Calculated properties

heavily doped β-Ga<sub>2</sub>O<sub>3</sub> (C2/m) in which Ta occupies 2.5% of the Ga positions (N_Ta = 9.5×10²⁰ cm⁻³), periodic array of neutral dopants, site beside 6 O, at the undoped r2SCAN lattice, site symmetry m | r2SCAN (remark: not checked against measurements) | average Ta nearest-neighbor distance 2.052 Å | shortest bond length around Ta 1.967 Å | maximum nearest-neighbour distance of Ta 2.144 Å | distance of Ta from the ideal lattice position 0.04 Å | magnetic moment per dopant atom 0.99 μB | mean nearest-neighbour distance at the substitution site in the pristine host 1.998 Å
In<sub>2</sub>O<sub>3</sub> (cubic, Ia-3) with a substitutional Ta content of 9.5×10²⁰/cm³ (3.12% of In lattice sites), periodic array of neutral dopants, site beside 6 O, at the undoped r2SCAN lattice, site symmetry 2 | r2SCAN (remark: not checked against measurements; another form is close in energy, and other methods may prefer it) | average Ta nearest-neighbor distance 2.020 Å | shortest bond length around Ta 1.955 Å | maximum nearest-neighbour distance of Ta 2.134 Å | distance of Ta from the ideal lattice position 0.03 Å | mean nearest-neighbour distance at the substitution site in the pristine host 2.189 Å | direction-averaged linear strain of the lattice at zero stress 0.234 %